compound & space group & system & functional & remark & result \\
\hline
HfO2 & - & Hf primary knock-on atom (PKA), monoclinic baddeleyite structure, axes a < b < c, β = 99°, bonded to 7 O, 192-atom cell at 0 K, kicked along [-0.66 0.46 -1], 10° from pointing at a bonded neighbour, on a line that passes 0.4 Å from the O atom 2.2 Å ahead, one trajectory after a recoil of 61.6 eV & PBEsol on r2SCAN geometries & not checked against measurements & maximum potential energy along the trajectory relative to the perfect crystal 42.21 eV \\
Si2N2O & - & recoiling Si atom, sinoite structure, axes c < b < a, bonded to 3 N and 1 O, 200-atom cell at 0 K, kicked along [-1 0.3 -0.33], 23° from pointing at a bonded neighbour, on a line that passes 0.6 Å from the O atom 1.5 Å ahead, one trajectory after a recoil of 32.6 eV & r2SCAN molecular dynamics & - & excess potential energy over the defect-free crystal at t = 37.58 fs 23.53 eV; excess potential energy over the defect-free crystal at t = 55.86 fs 25.08 eV; excess potential energy over the defect-free crystal at t = 82.77 fs 26.45 eV; excess potential energy over the defect-free crystal at t = 124.73 fs 23.71 eV; excess potential energy over the defect-free crystal at t = 185.21 fs 22.61 eV; excess potential energy over the defect-free crystal at t = 276.43 fs 21.05 eV \\
BN & - & recoiling B atom, hexagonal BN structure, bonded to 3 N, 192-atom cell at 0 K, at r2SCAN+rVV10's lattice, kicked along [0.37 -1 0.63 0.62], 58° from pointing at a bonded neighbour, on a line that passes 0.6 Å from the N atom 4.1 Å ahead, one trajectory after a recoil of 39.1 eV & RPBE on r2SCAN geometries & not checked against measurements & maximum potential energy along the trajectory relative to the perfect crystal 29.72 eV \\
WS2 & - & S primary knock-on atom (PKA), 2H polytype, bonded to 3 W, 150-atom cell at 0 K, at r2SCAN+rVV10's lattice, kicked along [0.8 -1 0.2 -0.14], 60° from pointing at a bonded neighbour, on a line that passes 1.4 Å from the S atom 2.8 Å ahead, one trajectory after a recoil of 14.3 eV & r²SCAN & not checked against measurements & maximum potential energy along the trajectory relative to the perfect crystal 11.54 eV \\
cubic AlSb & F-43m & Al primary knock-on atom (PKA), bonded to 4 Sb, 144-atom cell at 0 K, kicked about 3° off [100], 53° from pointing at a bonded neighbour, on a line that passes 2.0 Å from the Sb atom 4.7 Å ahead, one trajectory after a recoil of 14.3 eV & RPBE on r2SCAN geometries & not checked against measurements & maximum potential energy along the trajectory relative to the perfect crystal 10.58 eV \\